Task: estimate the scalar-relativistic r2SCAN result for a two-atom system of uncharged Li and Mo in free space (lowest-energy state found, classical scattering from the repulsive branch, Mo incident on Li at rest, as a function of laboratory energy) (remark: not checked against measurements).
Answer: nuclear stopping cross-section ε_n at an incident energy of 1483 eV 369 eV Å², nuclear stopping cross-section ε_n at an incident energy of 4448 eV 573 eV Å², nuclear stopping cross-section ε_n at an incident energy of 14826 eV 823 eV Å² and nuclear stopping cross-section ε_n at an incident energy of 44477 eV 932 eV Å²

Task: estimate the transition-state theory on r2SCAN+rVV10 result for the reaction HCOOH → CHO2* + H* (by C-H scission, on the surface's metal atoms) on bare TiN(100) (1.16 nm² cell, gas at 10 Pa) (remark: this method missed its lab check on sticking probabilities; with estimated vibrations).
Answer: E_a(from adsorbed state, 250 °C) in the Arrhenius rate law 1.05 eV, lg(A/s⁻¹) for the forward reaction of the adsorbed reactant, T = 250 °C 12.7, log10[k(250 °C)/s⁻¹] for the adsorbed precursor state reacting 2.7, log10 of the back-reaction rate constant in s⁻¹ at 250 °C 7.8 and log10 of the reaction probability per surface collision at 250 °C -3.4

Task: estimate the PBEsol + Boltzmann transport with a constant mean free path result for C14 Laves phase MgZn2 (DFT-r2SCAN optimised crystal structure) (remark: not checked against measurements).
Answer: relative resistivity change in a transverse magnetic field (orbital effect, averaged over three axes, B times mean free path of 100 T nm) 4.5 %, relative resistivity change in a transverse magnetic field (orbital effect, averaged over three axes, B times mean free path of 1000 T nm) 110 %, relative resistivity change from orbital motion in a longitudinal magnetic field, averaged over three axes at Bℓ = 100 T nm 1.9 % and relative resistivity change from orbital motion in a longitudinal magnetic field, averaged over three axes at Bℓ = 1000 T nm 29 %

Task: estimate the HSE06 on r2SCAN+rVV10 geometries result for P21/c HfO2 with 3.12% of the cations replaced by C (fully relaxed Hf31CO64 supercell, one special quasi-random structure) (remark: not checked against measurements).
Answer: E − E_Pca2_1 -73.5 meV per formula unit

Q: What does HSE06 give for free-standing InSe monolayer with Zn at the In site (remark: such sites, shapes and spins missed their lab check)?
A: The total spin moment, charge state -1 is 0.0 μ_B, the nearest-neighbor Zn–Se distance in charge state -1 is 2.52 Å and the Bader partial charge on the Zn atom, cell charge -1 is 0.62 e.

Task: estimate the ωB97M-V/SMD//B3LYP-D4 with no outer waters result for [Sn(C6H6O7)(OH)2(H2O)2]⁰(aq) (distorted octahedral, singlet, ligand bound by 1 alcohol O and 1 carboxyl O, protonated at carboxyl O ×2; ligand, in any protonation state: citrate).
Answer: Sn charge in Knizia's intrinsic atomic orbital scheme 1.97 e, intrinsic atomic orbital charge on the citrate ligand -1.23 e, mean partial charge per coordinated hydroxide in the intrinsic atomic orbital basis -0.54 e, IAO charge per coordinated H2O (avg.) 0.17 e and IAO charge on the most positive H 0.451 e

Q: What does rev-vdW-DF2 give for breakdown of CH3C(C)CH already adsorbed on nickel (111) into CH3CC* and CH* (remark: this method missed its lab check)?
A: The reaction barrier measured from the adsorbed reactant is 0.97 eV.

Task: estimate the r2SCAN+rVV10//rev-vdW-DF2 result for the hexagonal Pd2Si (0001) surface (space group P-62m, no. 189) (outer planes as cut: Pd3Si2/Pd3Si/Pd3Si2/Pd3Si at depths of 0.0/1.7/3.5/5.2 Å) (remark: not checked against measurements).
Answer: surface formation energy (at mid-range chemical potentials) 1.77 J m-2

Task: estimate the transition-state theory with Eckart tunneling on PBE0-D3(BJ)//ωB97X-D3(BJ) result for the gas-phase reaction HfI4 + Si(OSiH3)3 → HfI3 + SiI(OSiH3)3 (second reactant: a molecular model of an E′ centre, which is a threefold Si with an unpaired electron; surface modeled: silica) (remark: not checked against measurements; another of the model's groups binds in the highest saddle, which may lie too low; overstated, as the saddle lies below the reactants; strong spin-orbit coupling is left out).
Answer: log₁₀ of the rate coefficient in cm³ molecule⁻¹ s⁻¹ at 100 °C in the high-pressure limit -14.5, log₁₀ of the rate coefficient in cm³ molecule⁻¹ s⁻¹ at 200 °C in the high-pressure limit -14.9, log₁₀ of the rate coefficient in cm³ molecule⁻¹ s⁻¹ at 300 °C in the high-pressure limit -15.1 and log₁₀ of the rate coefficient in cm³ molecule⁻¹ s⁻¹ at 400 °C in the high-pressure limit -15.2

Task: estimate the HSE06 on r2SCAN geometries result for F_Te at the (111) intrinsic stacking fault in cubic ZnTe (space group F-43m, no. 216) (charge state +1) (remark: not checked against measurements).
Answer: dopant segregation energy at the site closest to the fault plane, taken from the side of the polar fault with the lower dopant energy, negative values meaning segregation is favored 0.000 eV

Q: What does PBE0-D3(BJ) give for the gas-phase reaction MoCl5(PMe3) → MoCl5 + PMe3?
A: The d(Mo-P) to the leaving ligand in the reactant is 2.605 Å, the total Wiberg-Mayer bond order to the leaving ligand is 0.53, the inverse compliance constant of the breaking bond is 108 N/m, the q_Bader(leaving ligand) in the reactant is 0.35 e and the unrelaxed electronic dissociation energy is 215 kJ/mol.

Q: What does HSE06 give for chromium substituting for indium in bixbyite In2O3 (charge +1, spin 1, on the In site with 6 O at a mean 2.19 Å, about C2 symmetry, nucleus: In with 6 O at 2.16 to 2.30 Å, 3.35 Å from the atom with the most spin, mean of 2 alike) (remark: the isotropic part lacks core polarization)?
A: The Fermi contact hyperfine parameter a of ¹¹⁵In is 38.8 MHz and the anisotropic ¹¹⁵In hyperfine interaction constant b (A∥ = a + 2b) is 1.21 MHz.

Q: What does PBEsol + transition-state theory with r2SCAN vibrations give for the Si adatom on Si-terminated C49 ZrSi2(021) (ideal cut) (remark: the same calculation in r2SCAN missed its lab check on pure metals' adatoms; another, rearranged cut of this plane is lower; this ideal face wouldn't be stable in equilibrium)?
A: The lg D_defect (D in cm²/s, 300 °C, along [100]) is -3.5.

Task: estimate the transition-state theory on optB88-vdW//r2SCAN+rVV10 result for tricarbonyl(trimethylenemethane)ruthenium adsorbed on a full inhibitor layer of butylphosphonic acid (bound by BuPO3H2 + OH* → PC4H10O3* + H2O; 3.4 per nm²) on a-TiO2 slab with 4.1 surface OH per nm² (10 Pa gas pressure, 1.46 nm² cell) (remark: not checked against measurements; one patch of a glass that a learned potential made; with estimated vibrations).
Answer: log10 of the fractional coverage of physisorbed or chemisorbed intact molecules in equilibrium with the gas at 250 °C, not counting reactions -5.3

Task: estimate the rev-vdW-DF2//r2SCAN+rVV10 result for the ligand transfer F* + BCl3 → Cl* + BFCl2, which hands Cl to a top Zr atom (originally bonded to 6 F) on (-111)-oriented β-ZrF4 surface (1.80 nm² supercell) (remark: not checked against measurements).
Answer: adsorption energy E_ads prior to reaction, with negative values for exothermic adsorption -0.39 eV, energy of the separated products relative to the separated reactants -0.26 eV, reaction energy from the separated reactants to the adsorbed products, before desorption -0.59 eV and energy of the desorbed gaseous product relative to its adsorbed state 0.33 eV

Task: estimate the RPBE//rev-vdW-DF2 result for the reaction CH* + O* → OH* + C* on Mo(321) (remark: not checked against measurements).
Answer: surface reaction energy ΔE, each adsorbate in its own cell 0.46 eV

Q: What does LDA on r2SCAN+rVV10 geometries give for a free-standing (110) film of 2 cation layers cut from tetragonal (P42/nmc) ZrO2 (indexed on a 3.6 × 3.6 × 5.2 Å cell, in-plane lattice relaxed, with areas as cut, bare, held to its symmetry) (remark: not checked against measurements)?
A: The bulk energy difference ΔE, parent phase minus monoclinic (P21/c) phase is 54.7 meV per cation.

Task: estimate the PBE0-D3(BJ)//ωB97X-D3(BJ) result for gaseous WCp2 (name: bis(cyclopentadienyl)tungsten) (remark: the singlet is spin-contaminated, so the true gap is probably about twice this).
Answer: singlet energy relative to the triplet (without ZPE) 0.17 eV

Q: What does r2SCAN on r2SCAN+rVV10 geometries give for an O atom (in O3Ru; bonded to Ru, and to 2 Al and Ru of the surface) of reacted RuO4 (split into O2Ru (on Al and Ru) and 2 × O (on Al and Ru)) on clean RuAl(110) surface (adsorbed at a surface density of 1.00 × 10¹⁴ per cm²) (remark: other products may be lower)?
A: The initial-state Bader charge of O (no core hole) is -1.40 e, the net Bader charge of the core-ionized oxygen atom, core-hole charge included is -0.93 e and the Bader electron gain ΔN of the adsorbate in response to core ionization (overestimates the transferred charge) is 0.63.

Q: What does r2SCAN give for carbon trapped by the gold vacancy in cubic AuAl2 (space group Fm-3m, no. 225) (C adjacent to 6 Al) (remark: rough, from a coarse k-mesh)?
A: The defect relaxation volume is -17.0 Å3.

Q: What does rev-vdW-DF2 give for the surface reaction CH3CH(CH3)OH_ads → CH3CH(CH3)O_ads + H_ads on single-crystal Ru(0001)?
A: The length of the breaking O-H bond in the transition state is 1.43 Å, the imaginary frequency of the transition state (magnitude, rigid slab) is 1180 cm-1, the net Bader charge of the adsorbate at the transition state is -0.32 e and the E_ZPE(TS) − E_ZPE(IS) is -0.25 eV.

Task: estimate the r2SCAN+rVV10 result for a C atom (in C9H24HfN3; bonded to 3 H and N; one of 3 alike) of the adsorbed product of the step O-H* + Hf(NEtMe)4 → O-Hf(NEtMe)3* + HNEtMe on Ge(100)-(2×1) slab with one OH at the same end of every dimer in a row and one H at the opposite end (adsorbed at a surface density of 0.78 × 10¹⁴ per cm²) (remark: the product may have lower forms).
Answer: distance from C to its nearest bonded H neighbour 1.09 Å, longest C–H bond length 1.10 Å, C–N bond length 1.45 Å and height above the topmost non-hydrogen atom of the adsorbate-free surface 4.4 Å

Q: What does ωB97M-V//r2SCAN+rVV10 give for the ligand transfer O* + SO2Cl2 → O-SO2Cl* + Cl*, which hands Cl to a top Mg atom (originally bonded to 5 O) on clean MgO(100) surface (1.41 nm² supercell) (remark: not checked against measurements; the ligand ends on another atom)?
A: The reaction energy ΔE_r from the isolated reactants to the product is -1.75 eV.

Task: estimate the r2SCAN result for O trapped at a vacancy in Nb (space group Im-3m) (O next to 5 Nb, including the vacancy's formation, O taken from H2O with release of H2) (remark: not checked against measurements).
Answer: dissolution energy neglecting zero-point vibrations 0.25 eV and heat of solution with zero-point correction 0.02 eV